Calculated properties

formula & symmetry & case & functional & result \\
\hline
Au-In-Sn compound Au$_{2}$In$_{3}$Sn & P$\bar{4}$m2 & neutral antisite In on the Au sublattice, 24-site supercell & OFR2 & electronic DOS in a window of about ±0.4 eV centered on the Fermi energy 0.351 states/eV per atom \\
Hf$_{2}$CrSi$_{2}$ (hafnium chromium silicide) & P4/mbm & substitutional Cu impurity at the Cr site, 1/6 substitution & DFT (r2SCAN) & electronic DOS in a window of about ±0.4 eV centered on the Fermi energy 0.439 states/eV per atom \\
TiCo$_{2}$B$_{4}$ (titanium cobalt boride) & Immm & neutral B monovacancy (3-fold site), 35-site supercell & DFT (PBEsol) & electronic DOS in a window of about ±0.4 eV centered on the Fermi energy 0.561 states/eV per atom \\
Cu3BiSe4 & I-42m & W substituting for Bi, 1 in 4 & hybrid DFT (HSE06) & electronic DOS in a window of about ±0.4 eV centered on the Fermi energy 0.201 states/eV per atom \\
W-Mo-Cr compound WMo$_{2}$Cr & P4mm & substitutional Re impurity at the W site, 1/8 substitution & HSE12s & electronic DOS in a window of about ±0.4 eV centered on the Fermi energy 0.401 states/eV per atom \\
L12 Co$_{3}$Ta & Pm$\bar{3}$m & substitutional Sn impurity at the Ta site, 1/8 substitution & hybrid DFT (HSE06) & electronic DOS in a window of about ±0.4 eV centered on the Fermi energy 0.301 states/eV per atom \\
CSb$_{2}$Sc$_{4}$ & I4/mmm & - & DFT (PBEsol) & electronic DOS in a window of about ±0.4 eV centered on the Fermi energy 0.736 states/eV per atom \\
Cr-Ir compound CrIr$_{3}$ & P6$_{3}$/mmc & neutral Ir monovacancy, 24-site supercell & r2SCAN-L & electronic DOS in a window of about ±0.4 eV centered on the Fermi energy 0.858 states/eV per atom; spin polarisation of the electronic states near the Fermi level 28.73 %; total magnetic moment per cell 5.853 μB; highest spin magnetic moment among all atomic sites 1.836 μB \\
rock-salt gallium telluride & - & substitutional N impurity at the Te site, 1/16 substitution & DFT (r2SCAN) & electronic DOS in a window of about ±0.4 eV centered on the Fermi energy 0.365 states/eV per atom \\
Hf3Co4Ge4 & C2/m & Ti substituting for Hf (6-fold site), 1 in 9 & r2SCAN+SOC & electronic DOS in a window of about ±0.4 eV centered on the Fermi energy 0.646 states/eV per atom \\
La-Fe compound LaFe$_{2}$ & Fd$\bar{3}$m & - & DFT (PBEsol) & electronic DOS in a window of about ±0.4 eV centered on the Fermi energy 1.119 states/eV per atom; spin polarisation of the electronic states near the Fermi level -45.33 %; highest spin magnetic moment among all atomic sites 1.918 μB \\
cobalt distannide (CoSn$_{2}$) & I4/mcm & substitutional Au impurity at the Co site, 1/8 substitution & hybrid DFT (HSE06) & electronic DOS in a window of about ±0.4 eV centered on the Fermi energy 0.362 states/eV per atom \\
C40 TiSi2 & P6222 & Ta substituting for Ti, 11.1% Ta & hybrid DFT (HSE06) & electronic DOS in a window of about ±0.4 eV centered on the Fermi energy 0.292 states/eV per atom \\
Ta-Nb-W compound Ta$_{4}$Nb$_{3}$W$_{3}$ & Amm2 & - & hybrid DFT (HSE06) & electronic DOS in a window of about ±0.4 eV centered on the Fermi energy 0.829 states/eV per atom \\
Ag-Au-Cu compound Ag$_{3}$Au$_{3}$Cu & Imm2 & - & r2SCAN+SOC & electronic DOS in a window of about ±0.4 eV centered on the Fermi energy 0.260 states/eV per atom \\
Sc-Zn-Ga compound ScZn$_{4}$Ga$_{2}$ & P2/m & - & DFT (r2SCAN) & electronic DOS in a window of about ±0.4 eV centered on the Fermi energy 0.289 states/eV per atom \\